Calculated properties

## InGaZnO4 (amorphous, quench rate = 270 K/ps), O atom (of those within 4 Å) whose 1s level changes most at an O vacancy (charge 0)
r2SCAN with a full core hole results
remark: such values missed their lab check; a learned potential made the glass; some sites aren't minima in HSE06; some sites include a lasting rearrangement of the glass
shift of the centroid of the O K-edge absorption (relative to the same atom without the defect, mean over 16 sites): -0.05 eV
shift of the centroid of the O K-edge absorption (relative to the same atom without the defect, lowest of 16 sites): -0.41 eV
shift of the centroid of the O K-edge absorption (relative to the same atom without the defect, highest of 16 sites): 0.26 eV
scatter (1σ) of the shift of the centroid of the O K-edge absorption (over 16 sites): 0.18 eV

## amorphous indium gallium zinc oxide with an atomic ratio of In:Ga:Zn = 10:1:1, O atom (of those within 4 Å) whose 1s level changes most at an O vacancy (charge +2)
r2SCAN with half a core hole results
remark: such values missed their lab check; a learned potential made the glass; some sites aren't minima in HSE06; some sites include a lasting rearrangement of the glass
shift of the centroid of the O K-edge absorption (relative to the same atom without the defect, mean over 16 sites): -0.24 eV
shift of the centroid of the O K-edge absorption (relative to the same atom without the defect, lowest of 16 sites): -0.99 eV
shift of the centroid of the O K-edge absorption (relative to the same atom without the defect, highest of 16 sites): 0.26 eV
scatter (1σ) of the shift of the centroid of the O K-edge absorption (over 16 sites): 0.34 eV
shift of the centroid of the O K-edge absorption (relative to the same atom without the defect, mean over the 3 sites where it's bonded to 3 In and 1 Zn): -0.61 eV
shift of the centroid of the O K-edge absorption (relative to the same atom without the defect, mean over the 6 sites where it's bonded to 4 In): -0.10 eV

## a-In-Zn-O (cation ratio In:Zn = 1:1), O atom (of those within 4 Å) whose 1s level changes most at an O vacancy (charge 0)
LAK with a full core hole on r2SCAN geometries results
remark: such values missed their lab check; a learned potential made the glass; some sites may ionize in a larger cell; some sites aren't minima in HSE06; some sites include a lasting rearrangement of the glass
shift of the centroid of the O K-edge absorption (relative to the same atom without the defect, mean over 15 sites): -0.06 eV
shift of the centroid of the O K-edge absorption (relative to the same atom without the defect, lowest of 15 sites): -0.25 eV
shift of the centroid of the O K-edge absorption (relative to the same atom without the defect, highest of 15 sites): 0.35 eV
scatter (1σ) of the shift of the centroid of the O K-edge absorption (over 15 sites): 0.18 eV
shift of the centroid of the O K-edge absorption (relative to the same atom without the defect, mean over the 5 sites where it's bonded to 2 In and 2 Zn): -0.11 eV
shift of the centroid of the O K-edge absorption (relative to the same atom without the defect, mean over the 5 sites where it's bonded to 1 In and 3 Zn): -0.12 eV

## amorphous In-Ga-Zn oxide (In:Ga:Zn = 1:1:4), O atom (of those within 4 Å) whose 1s level changes most at an O vacancy (charge 0)
LAK with a full core hole on r2SCAN geometries results
remark: such values missed their lab check; a learned potential made the glass; some sites may ionize in a larger cell; some sites include a lasting rearrangement of the glass
shift of the centroid of the O K-edge absorption (relative to the same atom without the defect, mean over 16 sites): -0.11 eV
shift of the centroid of the O K-edge absorption (relative to the same atom without the defect, lowest of 16 sites): -0.47 eV
shift of the centroid of the O K-edge absorption (relative to the same atom without the defect, highest of 16 sites): 0.21 eV
scatter (1σ) of the shift of the centroid of the O K-edge absorption (over 16 sites): 0.17 eV
shift of the centroid of the O K-edge absorption (relative to the same atom without the defect, mean over the 4 sites where it's bonded to 1 Ga and 3 Zn): -0.08 eV
shift of the centroid of the O K-edge absorption (relative to the same atom without the defect, mean over the 4 sites where it's bonded to 4 Zn): -0.12 eV